DFT results

## S substituting for Al at the Σ3 (112)[1-10] symmetric tilt grain boundary in CsCl-type NiAl, 2.49 solute atoms per nm²
r2SCAN meta-GGA results
nearest-neighbour S–Ni spacing (minimum): 2.21 angstrom
nearest-neighbour S–Al spacing (minimum): 2.62 angstrom
Bader partial charge on the S solute: -0.95 e
additional expansion perpendicular to the boundary plane vs. the clean boundary: -0.01 angstrom